DFT results

LaLuTe₃ in Pnma / r²SCAN+rVV10 / calculated minimum direct band gap: 1.45 eV
yttrium phosphide in F4̄3m / r²SCAN+rVV10 / calculated minimum direct band gap: 1.89 eV; vs experiment: YP (Fm-3m): band gap 1.0 eV
HgThMoSe₆ in P1 / r²SCAN+rVV10 / calculated minimum direct band gap: 1.07 eV
HgMnS₂ in C2/m / HSE06 hybrid DFT / calculated minimum direct band gap: 1.67 eV
Cd₃TeSe₂ in Fdd2 / HSE06 hybrid DFT / calculated minimum direct band gap: 1.44 eV / calculated band gap including spin-orbit coupling: 1.25 eV
Co3AlTiO8 in R-3m / HSE06 hybrid DFT / calculated minimum direct band gap: 2.70 eV / mass density: 5.20 g cm⁻³ / energy relative to the most stable decomposition products: 181 meV atom⁻¹
ScSiCN in P6₃mc / HSE06 hybrid DFT / calculated minimum direct band gap: 3.43 eV
aluminum phosphate in Fddd / HSE06 hybrid DFT / calculated minimum direct band gap: 7.42 eV
Cd₂CoO₄ in Fddd / HSE06 hybrid DFT / calculated minimum direct band gap: 2.51 eV
SrOs₂O₆ in Pmma / r2SCAN meta-GGA / calculated minimum direct band gap: 0.74 eV
CsK₆NaGe₄Si₄ in P2₁/c / HSE06 hybrid DFT / calculated minimum direct band gap: 1.60 eV / calculated band gap including spin-orbit coupling: 1.57 eV
molybdenum oxytrichloride in P4̄2₁m / HSE06 hybrid DFT / calculated minimum direct band gap: 2.43 eV / mass density: 2.56 g cm⁻³ / energy relative to the most stable decomposition products: -35 meV atom⁻¹; vs experiment: MoOCl3 (monoclinic, P21/c): density 3.151 g/cm³ (single crystal, X-ray density, X-ray diffraction)
KNa₂MnGa₂O₆(OH)₄ in P1 / HSE06 hybrid DFT / calculated minimum direct band gap: 2.29 eV / calculated band gap including spin-orbit coupling: 2.23 eV
TlCu2AsS4 in I-42m / HSE06 hybrid DFT / calculated minimum direct band gap: 1.71 eV
Cs₃Er₂Br₃Cl₆ in P3̄m1 / HSE06 hybrid DFT (remark: 4f levels left out) / calculated minimum direct band gap: 5.81 eV / calculated band gap including spin-orbit coupling: 5.55 eV
Th2COTe in P3m1 / HSE06 hybrid DFT / calculated minimum direct band gap: 2.05 eV